Q: What does DFT-r2SCAN give for YScNb2O8 (space group I-4)?
A: The effective mass of electrons is 3.25 m₀.

Task: estimate the DFT-PBEsol result for BaCuAs (space group P6̄m2).
Answer: G_Hill 36.94 GPa, Young's modulus E in the Hill approximation 91.70 GPa, stiffness matrix element C11 122.4 GPa, stiffness matrix element C12 39.64 GPa, stiffness matrix element C13 28.66 GPa and stiffness matrix element C33 98.01 GPa

Task: estimate the DFT-PBEsol result for InGaAlAs₃ (space group C222₁).
Answer: directional harmonic mean hole mass ⟨1/m_h*⟩⁻¹ 0.104 m₀

Q: What does vdW-DF3-opt2 give for NiPt (space group Pm3̄m) (remark: without LO-TO splitting)?
A: The highest-frequency Γ mode without LO–TO splitting is 214 1/cm.

Task: estimate the DFT-PBEsol result for SnHg₃ZnTe₅ (space group R3m) (remark: without LO-TO splitting).
Answer: highest-frequency Γ mode without LO–TO splitting 172 1/cm

Q: What does DFT-r2SCAN give for MgYPdCu (space group F4̄3m)?
A: The DOS near E_F (about ±0.2 eV) is 0.610 states/eV per atom, the average band velocity magnitude at E_F is 6.151 10⁵ m/s, the direction-averaged Drude plasma frequency is 6.166 eV and the bulk resistivity × MFP, directional mean is 9.062 10⁻¹⁶ Ω m².

Task: estimate the AM05 result for HfZr3O (space group Pm-3m).
Answer: DOS near E_F (about ±0.2 eV) 0.771 states/eV per atom

Q: What does r²SCAN+D3(BJ)-ATM give for Cs₂MgI₂Cl₂ (space group I4/mmm) (-0.75% uniaxial strain parallel to [100])?
A: The mean atomic volume is 36.5 Å³ per atom.

Task: estimate the PBE0 result for AgCd2InS4 (space group I-42m).
Answer: compression modulus 58 GPa

When HfSiO4 (amorphous) is measured, the band gap is 6.0 eV.
Task: estimate the DD-PBE0 result for hafnium silicate (space group P4/nbm).
Answer: calculated E_gap 6.44 eV

Task: estimate the BEEF-vdW result for Rb₂Ga₂SiGe (space group P6̄m2) (ε_biax = +2% in the (0001) plane).
Answer: strain energy 7.094 meV per atom and mean in-plane stress (negative in compression) 1.730 GPa

Task: estimate the DFT-r2SCAN result for CaPbTi₂O₆ (space group Pmm2) (remark: without LO-TO splitting).
Answer: highest-frequency Γ mode without LO–TO splitting 768 1/cm